Task: estimate the ωB97M-V//ωB97X-D3(BJ) result for the gas-phase dissociation MoCl4(OtBu)⁻ → MoCl3(OtBu) + Cl⁻ (remark: not checked against measurements).
Answer: dissociation energy at 0 K 2.30 eV

Task: estimate the r²SCAN-D4//ωB97X-D3(BJ) result for the gas-phase dissociation Sn(CF3) → Sn + CF3 (remark: not checked against measurements; an atom's spin-orbit lowering may be too small).
Answer: bond dissociation energy at 0 K 2.16 eV

Task: estimate the r²SCAN+rVV10 result for the reaction HfCp2Me2 → Hf(C5H5)2Me* + Me* (HfCp2Me2 = bis(cyclopentadienyl)dimethylhafnium) at a full inhibitor layer of butanal (bound by butanal → C4H7O* + ½ H2; 4.0 per nm²), less one molecule per cell, on pristine W(110) (1.48 nm² cell) (remark: not checked against measurements; a higher saddle may lie on the way; from a constrained structure, not a true saddle; other bonds change too; the inhibitors move aside, over an unknown barrier; the top may be a constrained point on the way into the layer).
Answer: transition-state energy (relative to the separated reactants) -0.40 eV and shift of the transition-state energy by the inhibitor (inhibited less uninhibited surface, each at its best site) 2.00 eV

Task: estimate the r²SCAN result for the undissociated 60° dislocation in cubic CdTe (F-43m) (Burgers vector 1/2⟨110⟩, line along ⟨110⟩, glide plane (111), core structure: glide set, with a 5/7 ring and a single period, dipole array with cores 22 Å apart) (remark: this method missed its lab check; depends a little on where the elastic correction puts the line; the structures' cores lie at unlike spacings).
Answer: core energy above that of the lowest structure in r2SCAN (mean of the Cd and Te cores) 0.038 eV/Å

Q: What does ωB97M(2)//PBE0-D3(BJ) give for the gas-phase reaction MnCl(CO)5 → Mn(CO)5 + Cl?
A: The bond dissociation enthalpy at 298 K is 303.4 kJ/mol.

Q: What does optB88-vdW//rev-vdW-DF2 give for the reaction Mo(HCl)NCl4* → MoNCl4* + HCl* on Mo/N-terminated β-Mo2N(001) (remark: the same calculation in rev-vdW-DF2 missed its lab check; only an estimate, as no saddle converged)?
A: The activation barrier from the adsorbed reactant is 0.25 eV.

Q: What does PBE0-D3(BJ)//ωB97X-D3(BJ) give for the gas-phase protolysis Si(CH3)3(N(CH3)2) + HI → SiI(CH3)3 + HN(CH3)2?
A: The reaction enthalpy at 298 K is -47.0 kJ/mol.

Q: What does PBEsol give for TiO2 anatase ((112) film at -2% biaxial strain, space group C2/c, the ideal anatase cell's axes a ≤ b) (remark: the same calculation in PBEsol on the r2SCAN+rVV10 structure missed its lab check)?
A: The optical permittivity along a is 6.87, the optical permittivity along b is 6.87 and the optical permittivity along c is 6.26.

Task: estimate the r²SCAN result for a Ga atom (neighbours O at 1.87, 1.93, 1.97, 2.00 and 2.02 Å; nearest metal Ga at 2.80 Å; 5.02 Å from the defect) at an O vacancy (charge +1; the missing O was bonded to 4 Zn; nearest metals Zn at 1.7 Å, Zn at 1.7 Å, Zn at 2.2 Å, Zn at 3.2 Å and Zn at 3.3 Å) in amorphous Ga-Zn mixed oxide with a molar Ga-to-Zn ratio of 1:2 (remark: not checked against measurements; a learned potential made the glass; the structure isn't a minimum in HSE06; this method's Ga and In couplings were 30 to 70% too small in two measured radicals; the isotropic part lacks core polarization; this form is never the stable one in HSE06).
Answer: isotropic ⁶⁹Ga hyperfine coupling 47.6 MHz, principal ⁶⁹Ga hyperfine value (smallest in size) 45.2 MHz, principal ⁶⁹Ga hyperfine value (middle in size) 45.6 MHz and principal ⁶⁹Ga hyperfine value (largest in size) 51.9 MHz

Q: What does scalar-relativistic r²SCAN give for an isolated neutral Rh–Tl atom pair (lowest electronic state found, spin-unrestricted)?
A: The expectation value of S² (0.9 Å apart) is 0.00, the expectation value of S² (1 Å apart) is 2.02, the expectation value of S² (1.1 Å apart) is 2.44, the expectation value of S² (1.2 Å apart) is 2.05, the expectation value of S² (1.3 Å apart) is 0.00 and the expectation value of S² (1.4 Å apart) is 0.00.

Q: What does r²SCAN+rVV10 give for Zr(NMe2)4 adsorbed on bare NiSi(010), in the setting Pnma, whose b is the shortest axis (coverage 0.44 per nm², intact) (remark: partly dissociated, with a bond stretched by over 18%; the thin slab distorts; the surface is metastable, as it has a lower form)?
A: The shortest bond from adsorbate Zr to surface Si is 3.01 Å, the shortest bond from adsorbate Zr to surface Ni is 2.98 Å, the shortest bond from adsorbate N to surface Si is 1.84 Å, the largest change in Zr-N bond length on adsorption is 0.384 Å, the largest change in C-N bond length on adsorption is 0.047 Å and the largest change in C-H bond length on adsorption is -0.012 Å.

Q: What does r²SCAN+rVV10//rev-vdW-DF2 give for HCOOH* → HCOO* + H* on Mo(110) precovered with 7.1 F/nm² (1.12 nm² cell) (remark: not checked against measurements; the layer rearranges into a higher form than its reference, and a lower one may exist)?
A: The reaction energy (each species adsorbed separately) is -0.91 eV.

Task: estimate the transition-state theory on optB88-vdW//r²SCAN+rVV10 result for the reaction BuSH → SBu* + H* (by S-H scission; BuSH = butanethiol) on hydroxylated monoclinic ZrO2(-111) facet bearing 4.5 bridging OH groups per square nanometer (1.33 nm² cell, gas at 10 Pa) (remark: r2SCAN+rVV10 missed its lab check on sticking probabilities; includes a rearrangement of the surface).
Answer: log10 of the rate constant of the reaction from the adsorbed state in s⁻¹ (250 °C) 11.3

Q: What does rev-vdW-DF2 on r²SCAN+rVV10 geometries give for an isolated Nb atom on unsupported graphene with a divacancy whose rim has 4 C sites occupied by N (remark: the same calculation in r2SCAN+rVV10 missed its lab check)?
A: The binding energy (at its deepest site, against the free atom, positive if bound) is 8.20 eV, the energy relative to the free atom (at the transition state for passing through) is -7.45 eV, the energy relative to an adatom on the pristine sheet (at its deepest site) is -6.73 eV and the energy relative to an adatom on the pristine sheet (at the transition state for passing through) is -5.98 eV.

Task: estimate the LDA on rescaled PBEsol geometries result for a large single-layer 2D island on the (0001) terrace of hexagonal Ru (P6_3/mmc) (unreconstructed, Wulff shape at 0 K from the close-packed steps (A and B in turn) and the open step along [1-100]) (remark: the same calculation in r2SCAN+rVV10 missed its lab check; not converged with the slab's thickness or the k-mesh).
Answer: ratio of the island's greatest width to its least 1.14, share of the island's perimeter (taken by the close-packed steps (A and B in turn)) 95 % and share of the island's perimeter (taken by the open step along [1-100]) 5 %

Task: estimate the ωB97M(2)//PBE0-D3(BJ) result for the gas-phase reaction Zn(NEtMe)2 → ZnH(NEtMe) + MeN=CHMe (remark: not checked against measurements).
Answer: reaction enthalpy at 298 K 83.9 kJ/mol

Q: What does r²SCAN+rVV10 give for Y-doped polar orthorhombic ZrO2 (Pca2₁) with Y on 6.25% of cation sites and charge-compensating vacancies on 1.56% of O sites ((001) film at -3% biaxial strain, one quasi-random Zr30Y2O63 cell, lowest unconstrained path found for polarization reversal in 32 formula units)?
A: The volume per cation site (at the transition state) is 32.88 Å³ and the theoretical band gap (at the transition state) is 3.88 eV.

Q: What does ωB97M-V/SMD//B3LYP-D4 give for the aqueous cleavage of the Si-N bond of Si(NH2)3-NH2 (a cluster model of silicon nitride) by water (helped by acetic acid) (3 further explicit waters, etchant at 1 mol/L, associative path) (remark: this method missed its lab check; ωB97M-V's Si-N barriers are far below those from measured etch rates)?
A: The gas-phase electronic part of the Gibbs energy barrier at 25 °C is -6.9 kJ/mol, the continuum solvation part of the Gibbs energy barrier at 25 °C is 60.6 kJ/mol, the zero-point part of the Gibbs energy barrier at 25 °C is -12.8 kJ/mol, the thermal enthalpy part of the Gibbs energy barrier at 25 °C is 2.1 kJ/mol and the entropic (-TΔS) part of the Gibbs energy barrier at 25 °C is -5.6 kJ/mol.

Task: estimate the HSE06 ΔSCF on r²SCAN+rVV10 geometries result for a C atom (in C2H5; bonded to 2 H and C, and to Ga of the surface) of reacted AlEt3 (split into C4H10Al (on O) and C2H5 (on Ga)) on am-InGaZnO4 with a surface OH concentration of 6.9 per nm² (coverage 0.86 per nm²) (remark: not checked against measurements; one small patch, and a learned potential made the glass; the surface is metastable, as it has a lower form; other products may be lower).
Answer: core-level C 1s binding-energy shift (relative to C bonded to 2 H, C and Al in gaseous AlEt3) -0.47 eV

Q: What does a collision-limit estimate on r²SCAN-D4//PBE0-D3(BJ) give for the gas-phase reaction Ti(NCO)(NMe2)3 → Ti(NMe2)3 + NCO (remark: not checked against measurements)?
A: The log10 of an upper bound on the high-pressure rate constant in s⁻¹ (200 °C) is -34.9, the log10 of an upper bound on the high-pressure rate constant in s⁻¹ (300 °C) is -25.6 and the log10 of an upper bound on the high-pressure rate constant in s⁻¹ (400 °C) is -19.0.

Q: What does HSE06 give for F incorporated on the As sublattice (F_As) in zinc-blende GaAs (F-43m) (charge +1, spin 1/2, about Cs symmetry, nucleus: Ga with 3 As at 2.45 to 2.48 Å, with the most spin) (remark: this charge is never the stable one; the isotropic part lacks core polarization)?
A: The isotropic ⁶⁹Ga hyperfine coupling a is 1507 MHz and the axial ⁶⁹Ga hyperfine coupling b (A∥ = a + 2b) is 79.5 MHz.

Q: What does r²SCAN+rVV10 give for the reaction HCl(g) → Cl(surface) + 1/2 H2(g) on TiN(111), with a full layer of O in the places of the next N, after adsorbing 6.5 Cl per nm² (0.93 nm² cell) (remark: not checked against measurements; a rebuilt layer, which a real surface needn't reach)?
A: The mean reaction energy (from zero up to this coverage) is -0.75 eV.

Q: What does RPBE on r²SCAN+rVV10 geometries give for Cs adatom on substrate-free graphene with a nanopore of four missing atoms (one C and its three nearest neighbours) (remark: the same calculation in r2SCAN+rVV10 missed its lab check)?
A: The binding energy (at its deepest site, against the free atom, positive if bound) is 2.51 eV, the energy relative to the free atom (at the transition state for passing through) is 5.04 eV, the energy relative to an adatom on the pristine sheet (at its deepest site) is -1.42 eV and the energy relative to an adatom on the pristine sheet (at the transition state for passing through) is 6.14 eV.

Q: What does HSE06-D3(BJ)//r²SCAN+rVV10 give for the reaction Be (adatom) + In (top layer) → Be (top layer) + In (adatom) (an adatom's exchange into the top layer) on bare InAs(110) (1.57 nm² cell) (remark: not checked against measurements)?
A: The reaction energy is -1.46 eV.